DFT results

amorphous phase of In-Ga-Zn-O with 2:1:2 cation stoichiometry, Zn atom (bonded to 4 O; 2.57 Å from the defect) at an O vacancy (charge 0; the missing O was bonded to 1 In, 1 Ga and 2 Zn; nearest metals Zn at 1.5 Å, Ga at 1.7 Å, In at 1.9 Å, Zn at 2.6 Å and Zn at 3.6 Å) by HSE06 on r²SCAN geometries (remark: such values missed their lab check; a learned potential made the glass) => C_Q (e²qQ/h) of ⁶⁷Zn 33.9 MHz
gallium zinc oxide (amorphous, 1 Ga per 2 Zn), Zn atom (bonded to 4 O at 1.93 to 2.05 Å), pristine, quenched model 1 by LAK on r²SCAN geometries (remark: such values missed their lab check; a learned potential made the glass) => C_Q (e²qQ/h) of ⁶⁷Zn 21.0 MHz
amorphous InGaZnO4 of low density (5.53 g/cm³), Zn atom (bonded to 5 O; 2.50 Å from the defect) at an O vacancy (charge +2; the missing O was bonded to 2 In and 2 Zn; nearest metals In at 2.0 Å, Zn at 2.5 Å, In at 2.6 Å, Zn at 3.1 Å and Zn at 3.3 Å) by LAK on r²SCAN geometries (remark: such values missed their lab check; a learned potential made the glass; includes a lasting rearrangement of the glass) => C_Q (e²qQ/h) of ⁶⁷Zn -16.7 MHz
amorphous In-Ga-Zn oxide (In:Ga:Zn = 1:1:2), Zn atom (bonded to 4 O; 3.03 Å from the defect) at interstitial H (charge -1; as a hydroxyl; nearest metals Zn at 2.4 Å, Zn at 2.4 Å, Zn at 2.5 Å, Ga at 2.8 Å and In at 3.0 Å) by r²SCAN (remark: such values missed their lab check; a learned potential made the glass; it may ionize in a larger cell; metals trap two of the electrons, and in HSE06 such forms are almost never as stable as charge +1) => C_Q (e²qQ/h) of ⁶⁷Zn -12.3 MHz, EFG asymmetry parameter η 0.70
gallium zinc oxide (amorphous, 1 Ga per 5 Zn), Zn atom (bonded to 4 O; 3.38 Å from the defect) at an O vacancy holding one H (charge -1; as H on metal; the missing O was bonded to 2 Ga and 1 Zn; nearest metals Ga at 1.7 Å, Zn at 1.8 Å, Ga at 2.5 Å, Zn at 3.1 Å and Zn at 3.3 Å) by HSE06 on r²SCAN geometries (remark: such values missed their lab check; a learned potential made the glass; metals trap two of the electrons, and in HSE06 such forms are almost never as stable as charge +1) => C_Q (e²qQ/h) of ⁶⁷Zn -25.7 MHz
amorphous In-Ga-Zn oxide (In:Ga:Zn = 1:3:6), Zn atom (bonded to 5 O; 3.30 Å from the defect) at an O vacancy holding two H (charge +2; as one H on metal and a hydroxyl; the missing O was bonded to 1 In, 1 Ga and 1 Zn; nearest metals Ga at 2.1 Å, Zn at 2.5 Å, In at 2.7 Å, Zn at 3.3 Å and Ga at 3.5 Å) by r²SCAN (remark: such values missed their lab check; a learned potential made the glass) => C_Q (e²qQ/h) of ⁶⁷Zn 22.3 MHz, EFG asymmetry parameter η 0.22
amorphous phase of In-Ga-Zn-O with 1:3:2 cation stoichiometry, Zn atom (bonded to 4 O at 1.85 to 2.20 Å), pristine, quenched model 7 by r²SCAN with semicore states (remark: such values missed their lab check; a learned potential made the glass) => C_Q (e²qQ/h) of ⁶⁷Zn 29.7 MHz
amorphous phase of In-Ga-Zn-O with 5:1:3 cation stoichiometry, Zn atom (bonded to 4 O; to 5 O without the defect; 2.50 Å from the defect) at an O vacancy (charge 0; the missing O was bonded to 2 In, 1 Ga and 1 Zn; nearest metals In at 1.6 Å, In at 2.0 Å, Zn at 2.5 Å, Ga at 2.8 Å and Zn at 3.6 Å) by HSE06 on r²SCAN geometries (remark: such values missed their lab check; a learned potential made the glass; the sign means little, as η is near 1) => C_Q (e²qQ/h) of ⁶⁷Zn -20.6 MHz
amorphous In-Zn oxide (In:Zn = 1:3), Zn atom (neighbours O at 1.97, 1.97 and 2.07 Å; H at 1.61 Å; nearest metal Zn at 2.63 Å; 1.61 Å from the defect) at interstitial H (charge -1; as H on metal; nearest metals Zn at 1.6 Å, Zn at 1.7 Å, In at 2.7 Å, Zn at 2.7 Å and In at 2.8 Å) by LAK on r²SCAN geometries (remark: such values missed their lab check; a learned potential made the glass; usually not the lowest form at this charge) => C_Q (e²qQ/h) of ⁶⁷Zn 17.1 MHz, EFG asymmetry parameter η 0.27
amorphous In-Zn oxide (In:Zn = 1:5), Zn atom (bonded to 5 O; 3.74 Å from the defect) at an O vacancy holding one H (charge +1; as H on metal; the missing O was bonded to 4 Zn; nearest metals Zn at 1.8 Å, Zn at 1.8 Å, Zn at 2.4 Å, Zn at 2.9 Å and Zn at 3.1 Å) by HSE06 on r²SCAN geometries (remark: such values missed their lab check; a learned potential made the glass) => C_Q (e²qQ/h) of ⁶⁷Zn 15.8 MHz
amorphous phase of In-Ga-Zn-O with 2:2:1 cation stoichiometry, Zn atom (neighbours O at 1.94, 1.97, 2.00 and 2.00 Å; nearest metal Ga at 3.05 Å; 2.59 Å from the defect) at interstitial H (charge +1; as a hydroxyl; nearest metals Zn at 2.4 Å, In at 2.4 Å, Zn at 2.6 Å, Ga at 2.7 Å and Zn at 2.9 Å) by r²SCAN (remark: such values missed their lab check; a learned potential made the glass) => C_Q (e²qQ/h) of ⁶⁷Zn 25.1 MHz, EFG asymmetry parameter η 0.50
amorphous phase of In-Ga-Zn-O with 1:1:4 cation stoichiometry, Zn atom (bonded to 4 O; 3.16 Å from the defect) at an O vacancy holding one H (charge +1; as H on metal; the missing O was bonded to 1 Ga and 3 Zn; nearest metals Ga at 1.7 Å, Zn at 1.9 Å, Zn at 2.5 Å, Zn at 2.6 Å and Zn at 3.2 Å) by LAK on r²SCAN geometries (remark: such values missed their lab check; a learned potential made the glass; includes a lasting rearrangement of the glass) => C_Q (e²qQ/h) of ⁶⁷Zn 48.8 MHz